Computed values

HSE06 run on InZnNiPd (space group F-43m) finished: computed band gap E_g = 0.00 eV
HSE06 run on In3CuPd2La3 (10-10) surface (space group P-62m), film 6.6 angstroms in thickness finished: computed band gap E_g = 0.00 eV
r²SCAN run on AuAsTe (space group C2/m), (001) surface, 6.6 Å film finished: computed band gap E_g = 0.42 eV
HSEsol run on Pt2PdSb2 (space group R-3m) finished: computed band gap E_g = 0.00 eV